DFT (r2SCAN) predicts that tetragonal calcium lanthanum rhodium germanide CaLaRh4Ge4 in P4/mmm, tetragonal (remark: metallic, and in good metals electrons carry most of the heat) has a B/G ratio of 1.84, a longitudinal speed of sound of 5.08 km s⁻¹, a vt of 2.85 km s⁻¹, an average elastic wave velocity vm of 3.17 km s⁻¹, a T_Debye of 359 K and a κ_min of 0.86 W/(m K).
DFT (r2SCAN) predicts that Sc3Zr in Pmmn (remark: metallic, and in good metals electrons carry most of the heat) has a B/G ratio of 1.84, a longitudinal speed of sound of 5.37 km s⁻¹, a vt of 3.02 km s⁻¹, an average elastic wave velocity vm of 3.36 km s⁻¹, a T_Debye of 345 K and a κ_min of 0.76 W/(m K).
DFT (r2SCAN) gives tetragonal Ba-Zn-In-Sn compound Ba2Zn4In3Sn in P-4m2, tetragonal (remark: metallic, and in good metals electrons carry most of the heat) a B/G ratio of 2.17, a longitudinal speed of sound of 3.40 km s⁻¹, a vt of 1.82 km s⁻¹, an average elastic wave velocity vm of 2.03 km s⁻¹, a T_Debye of 205 K and a κ_min of 0.45 W/(m K).
DFT (r2SCAN) gives monoclinic Sr2Fe2Ge2C in C2/m, monoclinic (remark: metallic, and in good metals electrons carry most of the heat) a B/G ratio of 1.54, a longitudinal speed of sound of 4.10 km s⁻¹, a vt of 2.42 km s⁻¹, an average elastic wave velocity vm of 2.68 km s⁻¹, a T_Debye of 295 K and a κ_min of 0.68 W/(m K).
DFT (r2SCAN) gives orthorhombic Ti-Nb-Al compound Ti4Nb4Al in Fmmm, orthorhombic (remark: metallic, and in good metals electrons carry most of the heat) a B/G ratio of 4.39, a longitudinal speed of sound of 5.16 km s⁻¹, a vt of 2.16 km s⁻¹, an average elastic wave velocity vm of 2.44 km s⁻¹, a T_Debye of 279 K and a κ_min of 0.78 W/(m K).
DFT (r2SCAN) gives Zr3Ru4Sn in R-3m a B/G ratio of 1.95, a longitudinal speed of sound of 5.89 km s⁻¹, a vt of 3.25 km s⁻¹, an average elastic wave velocity vm of 3.62 km s⁻¹, a T_Debye of 419 K and a κ_min of 1.0 W/(m K).
DFT (r2SCAN) predicts that tetragonal Ti2Ni2Rh2GaAl in P-4m2, tetragonal (remark: metallic, and in good metals electrons carry most of the heat) has a B/G ratio of 2.66, a longitudinal speed of sound of 6.06 km s⁻¹, a vt of 3.03 km s⁻¹, an average elastic wave velocity vm of 3.40 km s⁻¹, a T_Debye of 427 K and a κ_min of 1.2 W/(m K).
DFT (r2SCAN) predicts that trigonal barium scandium iridium oxide BaScIrO6 in P312, trigonal has a B/G ratio of 2.77, a longitudinal speed of sound of 4.73 km s⁻¹, a vt of 2.34 km s⁻¹, an average elastic wave velocity vm of 2.62 km s⁻¹, a T_Debye of 312 K and a κ_min of 0.84 W/(m K).
DFT (r2SCAN) gives double perovskite Ca2ScSbO6 a B/G ratio of 1.72, a longitudinal speed of sound of 7.87 km s⁻¹, a vt of 4.50 km s⁻¹, an average elastic wave velocity vm of 5.01 km s⁻¹, a T_Debye of 648 K and a κ_min of 1.8 W/(m K).
r2SCAN+rVV10 predicts that orthorhombic rubidium magnesium gold selenide RbMgAuSe2 in Cmme, orthorhombic has a B/G ratio of 2.68, a longitudinal speed of sound of 2.61 km s⁻¹, a vt of 1.30 km s⁻¹, an average elastic wave velocity vm of 1.46 km s⁻¹, a T_Debye of 144 K and a κ_min of 0.32 W/(m K).
DFT (r2SCAN) gives cubic lutetium tantalum oxide Lu2Ta2O7 in Fd-3m, cubic (remark: metallic, and in good metals electrons carry most of the heat) a B/G ratio of 2.35, a longitudinal speed of sound of 5.74 km s⁻¹, a vt of 2.99 km s⁻¹, an average elastic wave velocity vm of 3.35 km s⁻¹, a T_Debye of 437 K and a κ_min of 1.3 W/(m K).
DFT (r2SCAN) gives SrMg4Cu in Pmma (remark: metallic, and in good metals electrons carry most of the heat) a B/G ratio of 1.60, a longitudinal speed of sound of 4.84 km s⁻¹, a vt of 2.82 km s⁻¹, an average elastic wave velocity vm of 3.13 km s⁻¹, a T_Debye of 320 K and a κ_min of 0.69 W/(m K).
r2SCAN+rVV10 predicts that monoclinic thallium indium sulfide TlIn5S6 in P2_1/m, monoclinic has a B/G ratio of 2.04, a longitudinal speed of sound of 3.57 km s⁻¹, a vt of 1.94 km s⁻¹, an average elastic wave velocity vm of 2.17 km s⁻¹, a T_Debye of 221 K and a κ_min of 0.48 W/(m K).
DFT (r2SCAN) gives rhombohedral Y-Ag-Zn compound YAg2Zn9 in R-3m, rhombohedral (remark: metallic, and in good metals electrons carry most of the heat) a B/G ratio of 2.18, a longitudinal speed of sound of 4.34 km s⁻¹, a vt of 2.32 km s⁻¹, an average elastic wave velocity vm of 2.59 km s⁻¹, a T_Debye of 307 K and a κ_min of 0.79 W/(m K).
DFT (r2SCAN) gives hexagonal Ti-Mo-Ir compound TiMoIr6 in P-6m2, hexagonal (remark: metallic, and in good metals electrons carry most of the heat) a B/G ratio of 1.70, a longitudinal speed of sound of 5.70 km s⁻¹, a vt of 3.27 km s⁻¹, an average elastic wave velocity vm of 3.64 km s⁻¹, a T_Debye of 446 K and a κ_min of 1.2 W/(m K).
DFT (r2SCAN) gives tetragonal Mg-Pt-Zn compound MgPt4Zn3 in I4/mmm, tetragonal (remark: metallic, and in good metals electrons carry most of the heat) a B/G ratio of 2.53, a longitudinal speed of sound of 4.37 km s⁻¹, a vt of 2.22 km s⁻¹, an average elastic wave velocity vm of 2.49 km s⁻¹, a T_Debye of 304 K and a κ_min of 0.83 W/(m K).